| compound | case | theory | remark | result |
|---|---|---|---|---|
| Al/Ta-codoped ZrO2 in the antipolar Pbca phase, 6.25 cation% Al and 6.25 cation% Ta | epitaxially strained to the (001) plane of the polar phase at -2% biaxial strain, in its own lowest-energy orientation, single Zr28Al2Ta2O64 SQS | r2SCAN+rVV10 | not checked against measurements | calculated band gap (counting any defect levels) 3.97 eV |
| antipolar Pbca-HfO2 with 3.12% O-site vacancies that are not charge-compensated | in its most stable orientation for a coherent match to the (001) plane of the polar polymorph under +2% biaxial strain, Hf32O62 supercell | DFT-r2SCAN | not checked against measurements | calculated band gap (counting any defect levels) 1.55 eV |
| antipolar orthorhombic (Pbca) HfO2 with Ca on 6.25% of the cation sites and compensating vacancies on 3.12% of the O sites | clamped to the polar phase's (001) plane at 0% biaxial strain, in its own lowest orientation, one quasi-random Hf30Ca2O62 cell | HSE06 on r2SCAN+rVV10 geometries | not checked against measurements | calculated band gap (counting any defect levels) 5.28 eV |
| (Zn, Mo)-codoped w-GaN with Zn on 37.5% and Mo on 12.5% of cation sites | stress-free, one Ga24Zn18Mo6N48 SQS, most favourable unconstrained ferroelectric reversal path identified in a cell of 48 f.u. | HSE06 on r2SCAN+rVV10 geometries | a structure wasn't relaxed in its final electronic state; a structure has almost no gap, so the k-mesh may be too coarse | calculated band gap (at the transition state) 0.45 eV |
| Si/Sn-codoped ZrO2 in the antipolar Pbca phase, 6.25 cation% Si and 6.25 cation% Sn | relaxed lattice parameters and positions (zero stress), one Zr28Si2Sn2O64 SQS, no configurational averaging | HSE06 on r2SCAN+rVV10 geometries | not checked against measurements | calculated band gap (counting any defect levels) 5.06 eV |
| zirconium-doped, cation-deficient Al0.75Sc0.25N, hexagonal BN-like polymorph with planarity enforced, 6.25% dopant and 2.08% compensating vacancies on cation sites | epitaxially strained to the (0001) plane of the wurtzite phase at +3% biaxial strain, single Al32Sc12Zr3N48 SQS | HSE06 on r2SCAN+rVV10 geometries | this method missed its lab check | calculated band gap (counting any defect levels) 2.74 eV |
| tetragonal (P42/nmc) HfO2 with Ba on 3.12% of the cation sites and Ta on 6.25% of the cation sites | stress-free, one quasi-random Hf29Ta2BaO64 cell | r2SCAN+rVV10 | not checked against measurements; the tetragonal cell is distorted, and is tetragonal only on average | calculated band gap (counting any defect levels) 4.27 eV |
| perovskite SrZrO3 with 1 Zr replaced by Nb and 1 O by N in a supercell of 8 formula units | minimum-energy configuration among those examined, symmetry P1, at zero applied stress | DD-PBE0 on r2SCAN+rVV10 geometries | not checked against measurements | calculated band gap 4.54 eV |